With HSE06 ΔSCF on r²SCAN geometries, we obtain for the (S(O)–Li(i)) defect complex in monoclinic HfO2 (charge +1, on the O site with 3 Hf at 2.04 to 2.14 Å, atom: S with 5 Hf at 2.37 to 3.27 Å, 7 O at 2.66 to 2.98 Å and 1 Li at 2.68 Å, part of the defect) (remark: such values missed their lab check, which had only other elements) a S 2p XPS chemical shift vs. S on the O site (q = 0) of 0.27 eV.
With HSE06 ΔSCF on r²SCAN geometries, we obtain for the (S(N)–Zn(Ga)) defect complex in wurtzite GaN (charge 0, atom: S with 3 Ga at 2.23 to 2.24 Å and 1 Zn at 2.27 Å, part of the defect) (remark: such values missed their lab check, which had only other elements) a S 2p XPS chemical shift vs. S on the N site (q = +1) of -0.72 eV.